CuPt5Co4(110) surface in P4/mmm (t_film = 7.6 Å) was studied in r2SCAN, where its surface energy equals 2.13 J/m2.
Within HISS, the (111) surface of Ti6Ga2O in Fm-3m (4.6 Å film) (remark: doubtful: it includes the strain energy of another functional's geometry) is found to have a surface energy of 2.50 J/m2.
Au3LaAs2(100) surface in P-1 (t_film = 8.4 Å) was studied in HSE06 (remark: doubtful: it includes the strain energy of another functional's geometry), where its surface energy equals 0.62 J/m2.
Within LDA, AlZnPd2Sr(100) surface in I-4m2 (t_film = 8.3 Å) (remark: doubtful: it includes the strain energy of another functional's geometry) is found to have a surface energy of 1.20 J/m2.
Within r2SCAN, Bi2CaO6(11-20) surface in P-31m (t_film = 5.5 Å) is found to have a surface energy of 1.11 J/m2.
Within r2SCAN, Zn4RuLa2(100) surface in P4/nmm (t_film = 7.1 Å) is found to have a surface energy of 1.04 J/m2.
Within r2SCAN, In3Rh2La3(010) surface in C2/m (t_film = 7.2 Å) is found to have a surface energy of 1.14 J/m2.
Al2Cu3Co2(11-20) surface in R3m (t_film = 6.5 Å) was studied in EAM (force field), where its surface energy equals 1.62 J/m2.
Within PBEsol, AuPd2Fe(110) surface in P4/mmm (t_film = 3.9 Å) is found to have a surface energy of 1.82 J/m2.
Zr3Y(10-11) surface in P6_3/mmc (t_film = 7.7 Å) was studied in WC (remark: doubtful: it includes the strain energy of another functional's geometry), where its surface energy equals 1.55 J/m2.
Within r2SCAN, AlB3P2As2(11-20) surface in P3m1 (t_film = 6.7 Å) is found to have a surface energy of 0.62 J/m2.
Within PET-OMAD-S (machine-learned potential), TlYSeTe(11-20) surface in P-6m2 (t_film = 6.3 Å) is found to have a surface energy of 0.57 J/m2.
Within r2SCAN, CdPb2Se2Te(010) surface in Immm (t_film = 12.1 Å) is found to have a surface energy of 0.16 J/m2.
Within HSE06, the (001) surface of Ba4Sr2Ca3 in C2/m (9.9 Å film) (remark: doubtful: it includes the strain energy of another functional's geometry) is found to have a surface energy of 0.33 J/m2.
The (101) surface of Rb2TeCl2Br4 in I4/m (18.3 Å film) was studied in r²SCAN+D4 (remark: doubtful: the cells may differ in a second way, such as a distortion that only some of them made, so their differences needn't come from the stated change), where its surface energy equals 0.10 J/m2.
Al2Pt4YMg(11-20) surface in R-3m (t_film = 10.7 Å) was studied in BEEF-vdW (remark: doubtful: it includes the strain energy of another functional's geometry), where its surface energy equals 1.34 J/m2.
MoHfSb4(010) surface in Cm (t_film = 7.2 Å) was studied in LDA (remark: doubtful: it includes the strain energy of another functional's geometry), where its surface energy equals 1.47 J/m2.
AlTi4GeN2(11-20) surface in P-6m2 (t_film = 7.4 Å) was studied in HISS (remark: doubtful: it includes the strain energy of another functional's geometry), where its surface energy equals 2.18 J/m2.
Within r²SCAN+D4, AlGa4InSb6(010) surface in Cm (t_film = 13.1 Å) is found to have a surface energy of 0.56 J/m2.
Within vdW-DF-cx, ordered Ta0.5Nb0.5N(11-20) surface in P-6m2 (t_film = 7.3 Å) (remark: doubtful: it includes the strain energy of another functional's geometry) is found to have a surface energy of 3.62 J/m2.
Cu2YbSi2(100) surface in I4/mmm (t_film = 5.9 Å) was studied in r2SCAN (remark: doubtful), where its surface energy equals 1.63 J/m2.
Nb(111) surface in Fd-3m (t_film = 6.6 Å) was studied in vdW-DF2 (remark: doubtful: it includes the strain energy of another functional's geometry), where its surface energy equals 2.03 J/m2. Measurements on Nb (Im-3m) find a mean surface energy of 2.1 J/m² (high temperature, printed temperature unit doubtful).
Co2Ti3(110) surface in P4/mmm (t_film = 8.3 Å) was studied in r²SCAN+rVV10 (remark: doubtful: it includes the strain energy of another functional's geometry), where its surface energy equals 2.39 J/m2.
Within r²SCAN+rVV10, Cd3O2S(010) surface in Cc (t_film = 11.3 Å) (remark: doubtful: it includes the strain energy of another functional's geometry) is found to have a surface energy of 0.77 J/m2.